First-principles data

BaNi3P in I4mm; r²SCAN+rVV10; atomic volume 16.0 Å^3/atom